We ran r2SCAN meta-GGA on BeZn3S2Se2 (Cmm2) and found that its cell length a is 7.616 angstrom, its unit cell dimension b is 7.659 angstrom and its cell parameter along the c axis is 5.398 angstrom. We ran r2SCAN meta-GGA on cubic MgGa3 (Pm-3m) and found that its cell length a is 4.144 angstrom. We ran r2SCAN meta-GGA on MgLaSn (Fmmm) and found that its cell length a is 6.478 angstrom, its unit cell dimension b is 6.479 angstrom, its cell parameter along the c axis is 16.58 angstrom, its crystal density is 5.381 g/cc, its ⟨dNN⟩ is 3.189 angstrom and its mean separation ⟨d⟩ between magnesium and its 12 closest neighbors is 3.315 angstrom. When monoclinic Y2PdGa (P2_1/m) is calculated with r2SCAN meta-GGA, the cell length a is 5.921 angstrom, the unit cell dimension b is 4.490 angstrom and the cell parameter along the c axis is 7.474 angstrom.